DFT results

Q: What does r2SCAN meta-GGA give for a neutral Pt vacancy (site 1 of 5) in MgHfPt14 (P4/mmm) (32-atom cell, from the pure elements)?
A: The formation enthalpy is 0.73 eV.

Task: estimate the HSE06 hybrid DFT result for a neutral selenium-on-lead antisite (SePb) (next to 4 S and 2 Te) in monoclinic Pb₈S₅SeTe₂ (P2/m) (32-atom simulation cell, with respect to the elemental phases) (remark: doubtful: it includes the strain energy of another functional's geometry).
Answer: formation enthalpy 1.91 eV

Q: What does SOGGA give for a neutral missing tin atom (VSn) in orthorhombic SnPbZn₂Rb₄ (Amm2) (32-atom simulation cell, with respect to the elemental phases) (remark: doubtful: it includes the strain energy of another functional's geometry)?
A: The formation enthalpy is 1.73 eV.

Task: estimate the HSE06 hybrid DFT result for a neutral missing fluorine atom (Va_F) in triclinic VMnMgP₂O₈F₂ (P1̄) (30-atom simulation cell, with respect to the elemental phases) (remark: doubtful: it includes the strain energy of another functional's geometry).
Answer: formation enthalpy 3.74 eV